Calculations on Ba2Ag4InGe3 (P-4m2) with r2SCAN meta-GGA yield a field gradient Vzz (Ba) of 3.54 ×10²¹ V/m², a field gradient's asymmetry (Ba) of 0.63, a quadrupole coupling size (Ba) of 20.2 MHz, a highest NQR line (Ba) of 10.8 MHz, a field gradient Vzz (In) of -8.84 ×10²¹ V/m² and a field gradient's asymmetry (In) of 0.00.